According to r2SCAN linear response, Monte Carlo, Fe5O8 in P4332, cubic (transition: Curie) has a Curie temperature by linear response of 1054 K. According to r2SCAN+U linear response, Monte Carlo, Gd2Mn2Ni5Cu3 in Cmcm (transition: Curie) has a Curie temperature by linear response of 616 K.